{"compound": "pristine W(110)", "system": "reaction Mo(MeCp)(CO)2(NO) → Mo(MeCp)(CO)(NO)* + CO* (Mo(MeCp)(CO)2(NO) = dicarbonyl(methylcyclopentadienyl)(nitrosyl)molybdenum) at a full inhibitor layer of butanethiol (bound by BuSH → C4H9S* + ½ H2; 6.1 per nm²), surface cell area 1.48 nm²", "method": "optB88-vdW//r2SCAN+rVV10", "remark": "not checked against measurements; the inhibitors move aside, over an unknown barrier; the top may be a constrained point on the way into the layer", "transition-state energy relative to the separated reactants [eV]": 4.81, "change in transition-state energy due to the inhibitor (inhibited − uninhibited, most favorable site on each) [eV]": 10.38}
{"compound": "amorphous HfO₂ with 6.7×10¹⁴ OH/cm²", "system": "reaction O-[C3H9Si]* + LaCp3 → O-La(C5H5)2* + [C3H9Si]C5H5 (LaCp3 = tris(cyclopentadienyl)lanthanum) at a full inhibitor layer of (dimethylamino)trimethylsilane (bound by SiMe3(NMe2) + H* → SiC3H9* + C2H7N; 2.5 per nm²), less one molecule per cell,, surface cell area 1.19 nm²", "method": "optB88-vdW//r2SCAN+rVV10", "remark": "not checked against measurements; a spectator ligand has slipped on or left its metal; one patch of a glass that a learned potential made", "transition-state energy relative to the separated reactants [eV]": 0.92, "ΔE‡ (from the adsorbed state) [eV]": 2.44}